DFT results

r2SCAN+rVV10 gives a Si dangling bond backed by two C and one N near the nitrided SiO2/4H-SiC(11-20) interface (0.6 Å into the 4H-SiC from interface 1, total charge 0, reaction: Si• + H2 → Si-H + H) (remark: one path at one site in one model; a doubtful saddle; no saddle lies above both ends; the same calculation in HSE06 missed its lab check) an apparent reaction barrier measured from the isolated neutral dangling bond and gaseous H2 of 0.59 eV. ωB97M-V//ωB97X-D3(BJ) predicts that the gas-phase dissociative electron attachment e⁻ + FeI2(CO)3 → FeI(CO)3 + I⁻ (remark: not checked against measurements; a ground state's spin is unsure) has a thermodynamic energy threshold E_thr at 0 K of -1.31 eV. HSE06 ΔSCF on r2SCAN geometries gives an O atom (neighbours Zn at 1.90 Å (which has 4 O), In at 2.08 Å (4 O), Zn at 2.16 Å (4 O), In at 2.23 Å (5 O); 3.98 Å from the defect) at an O vacancy (charge +2; the missing O was bonded to 3 In and 1 Zn; nearest metals In at 2.4 Å, In at 2.6 Å, Zn at 2.8 Å, In at 3.2 Å and Zn at 3.3 Å) in amorphous InGaZnO4 of low density (5.24 g/cm³) (remark: not checked against measurements; a learned potential made the glass; includes a lasting rearrangement of the glass; without the cell's charged background, about 0.2 eV higher per unit of positive charge) an O 1s binding energy relative to the average for oxygen in the defect-free film of -0.13 eV. scalar-relativistic PBE0 gives the Be + Cu system (two neutral atoms in free space) (lowest electronic state found, classical scattering by the repulsive part of the potential, by centre-of-mass energy) (remark: not checked against measurements) a momentum-transfer cross section at 100 eV of 1.69 Å², a momentum-transfer cross section at 300 eV of 0.915 Å², a momentum-transfer cross section at 1000 eV of 0.384 Å² and a momentum-transfer cross section at 3000 eV of 0.153 Å².